Computed values

CuCrS2 [R3m], (11-20) surface, 5.2 Å film by MACE-MPA-0 (machine-learned potential) => surface energy σ 0.53 J m⁻²
hcp Co, iron substitutional, substitution level 1/36 by DFT-PBEsol => DOS within ~0.4 eV of E$_F$ 0.987 states/eV per atom, spin polarization around the Fermi energy -46.09 %, net spin magnetisation per cell 58.01 μB, maximum local spin moment 2.463 μB
(11$\bar{2}$0)-oriented WMoN$_2$ surface [P3m1], 4.4 Å slab by DFT-PBEsol => electron work function 3.71 eV
W$_4$Se$_7$Te [P3m1], neutral selenium vacancy (site 6 of 7), cell size N$_{atoms}$ = 36 by HSE06@PBE => theoretical widest DOS gap near the Fermi level E$_F$ 0.960 eV, theoretical energy gap between occupied and unoccupied states 0.960 eV
AlIn3Sb3N [R3m] by DFT-PBE => V/N 28.3 Å^3/atom
Mg$_2$Zn$_5$O$_7$ [R3m], neutral zinc vacancy (site 1 of 5), 42-atom supercell, elemental reference states by PBE+D3 (remark: doubtful: it includes the strain energy of another functional's geometry) => defect formation enthalpy ΔH$_f$ 6.11 eV
Fe$_2$SeS, ultrathin sheet by DFT-PBE (remark: doubtful) => formation energy per atom -0.40 eV per atom
TiNbGe2Si2 [C2] by DFT-PBE => formation energy per atom -0.44 eV per atom
(010)-oriented monoclinic ZrO$_2$ surface [P2$_1$/c], 5.2 Å slab by DFT-r2SCAN => IP 4.02 eV
(100)-oriented AgCuAl$_2$ surface [Imm2], 4.4 Å slab by PW91 => DOS within ~0.2 eV of E$_F$ 0.513 states/eV per atom
(010)-oriented CdCuGe surface [Ima2], 9.5 Å slab by DFT-PBEsol => average nearest-neighbor distance 2.529 Å, slab thickness between the outermost nuclei 8.222 Å, smallest interatomic separation 2.410 Å
AuFeSe2 [R3m], (11-20) surface, 8.2 Å film by DFT-PBE (remark: doubtful: the cells may differ in a second way, such as a distortion that only some of them made, so their differences needn't come from the stated change) => electron work function 5.15 eV
(100)-oriented BaCdPF surface [P4/nmm], 6.6 Å slab by DFT-r2SCAN => conduction band minimum below the vacuum level 2.71 eV
BiSbTe$_3$ [P2/m] by MACE-MPA-0+D3(BJ) (machine-learned potential) => bulk modulus B$_0$ 38 GPa
trigonal Te [P3221], neutral O interstitial, 27-atom cell by LAK => theoretical widest DOS gap near the Fermi level E$_F$ 0.274 eV, theoretical energy gap between occupied and unoccupied states 0.274 eV [experiment: undoped Te (P3121): band gap = 0.34 eV (crystalline Te)]
Cd4Zn2SeSTe4 [C2] by DFT-r2SCAN => theoretical band gap E$_g$ 1.05 eV
(0001)-oriented WSiGe surface [P3$_2$12], 11.1 Å slab by SevenNet-l3i5 (machine-learned potential) => surface energy σ 1.24 J m⁻²
As$_4$SeS$_5$, ultrathin sheet by DFT-PBE (remark: doubtful: it includes the strain energy of another functional's geometry) => E$_{mix}$ (reference: As$_2$Se$_3$ and As$_2$S$_3$ sheets of the same type) -3.387 meV per atom
TaNbS$_3$Se [P3m1], antimony substituting for niobium, substitution level 1/4 by PBE+D3(BJ) => ΔE$_{sub}$ 4.03 eV
GaAl$_4$P$_5$ [Cm], silicon substituting for phosphorus (site 3 of 5), substitution level 1/15 by optB88-vdW (remark: doubtful: it includes the strain energy of another functional's geometry) => ΔE$_{sub}$ 2.45 eV
hcp Li [P63/mmc], (0001) surface, 15.0 Å film by MEAM (force field) => surface energy σ 0.37 J m⁻²
LaAgSb2 [P4/nmm], neutral Sb vacancy (4-fold site), 32-atom cell, from the pure elements by PET-OMAD-S (machine-learned potential) => defect formation enthalpy ΔH$_f$ 1.55 eV
(11$\bar{2}$0)-oriented SiGe surface [R$\bar{3}$m], d$_{slab}$ = 3.9 Å, hydrogen termination by DFT-PBE => IP 5.05 eV
CdMnTe$_2$ [P3m1] by DFT-HSE06 (remark: not the ground state) => maximum local spin moment 4.489 μB